DFT results

With DFT (PBEsol), we obtain for a (1 0 0)-oriented Ga₂AsSb surface [P2₁, No. 4] (3.8 Å thick film) an ionization energy of 4.46 eV.
Calculations on a (101̄0)-oriented Cs₂ThI₆ surface [P3̄m1, No. 164] (14.5 Å thick film) with r2SCAN meta-GGA yield an ionization energy of 5.86 eV.
With r2SCAN meta-GGA, we obtain for the (10-10) surface of CsVMo2O8 [P-3m1] (9.8 Å film) an ionization energy of 4.83 eV.
With HSEsol+SOC, we obtain for a (0 0 1)-oriented InGaTe₃ surface [P2₁/c, No. 14] (11.0 Å thick film) an ionization energy of 5.43 eV.
Calculations on a (1 0 0)-oriented Ga₃Al₂P₃Sb₂ surface [Imm2, No. 44] (8.1 Å thick film) with DFT (PBEsol) yield an ionization energy of 5.13 eV.
Calculations on a (1 0 0)-oriented K₂MnI₅ surface [I4mm, No. 107] (8.3 Å thick film) with TM yield an ionization energy of 5.82 eV.
With vdW-DF-cx, we obtain for a (1 1 0)-oriented KNa₂P surface [Fm3̄m, No. 225] (12.7 Å thick film) an ionization energy of 3.13 eV.
With MVS, we obtain for a two-dimensional structure of β-arsenic telluride [R3̄m, No. 166] (3 monolayers) an ionization energy of 4.77 eV.
With vdW-DF3-opt1, we obtain for the (010) surface of SrMgZn2F8 [Cmmm] (10.6 Å film) an ionization energy of 7.67 eV.
Calculations on the (001) surface of orthorhombic TlO4Cl [Pnma] (3.7 Å film) with TASK yield an ionization energy of 7.60 eV.
Calculations on the (001) surface of BiInS3 [Pnma] (19.5 Å film) with HSE06 hybrid DFT yield an ionization energy of 6.47 eV.
With r2SCAN meta-GGA, we obtain for a (0 1 0)-oriented GaAl₂PSb₂ surface [Cm, No. 8] (4.2 Å thick film) an ionization energy of 5.51 eV.
Calculations on Te substituting for S (next to 1 Sb) in a sheet of SbS2 (1 in 20) with r2SCAN meta-GGA (remark: doubtful) yield an ionization energy of 5.02 eV.
With r2SCAN meta-GGA, we obtain for a neutral Zr vacancy (next to 4 S and 2 Se) in a sheet of Zr3S2Se4 (27-atom cell) (remark: doubtful) an ionization energy of 6.45 eV.
With DFT-LDA, we obtain for a (0 1 0)-oriented Ca₂ScBiO₆ surface [P2₁/c, No. 14] (11.5 Å thick film) an ionization energy of 6.44 eV.
With HSE06@PBE, we obtain for a (101̄0)-oriented Cs₃Cl₂Br surface [P3̄m1, No. 164] (8.6 Å thick film) an ionization energy of 6.11 eV.
Calculations on the (101̄1) face of Y₂Se₃ (yttrium(III) selenide) [R3̄c, No. 167] (8.8 Å thick film) with DFT-LDA yield an ionization energy of 6.54 eV.
With r2SCAN meta-GGA, we obtain for the (11-20) surface of Rb4KH5 [R-3m] (8.3 Å film) an ionization energy of 3.39 eV.
With r²SCAN+D3(BJ)-ATM, we obtain for a (1 0 0)-oriented YTaN₂O surface [Pnma, No. 62] (11.4 Å thick film) an ionization energy of 5.65 eV.
Calculations on a (1 1 0)-oriented BaCaHgBi₂ surface [Cmc2₁, No. 36] (9.4 Å thick film) with DFT (PBEsol) yield an ionization energy of 4.03 eV.
Calculations on a (1 0 0)-oriented CsGdTe₄ surface [P4/nbm, No. 125] (6.8 Å thick film) with HISS yield an ionization energy of 5.38 eV.
With r2SCAN meta-GGA, we obtain for a two-dimensional structure of α-zirconium diiodide (4 monolayers) an ionization energy of 4.10 eV.
Calculations on a (1 0 0)-oriented K₄AgCl₅ surface [I4, No. 79] (19.1 Å thick film) with PBEsol+D3 yield an ionization energy of 4.97 eV.
With HSE06 hybrid DFT, we obtain for a (100)-oriented slab of BaAl₂S₄ (barium thioaluminate) (thickness t ≈ 8 Å (ordered-cell indices), Se substitution at the outermost S sites) an ionization energy of 6.80 eV.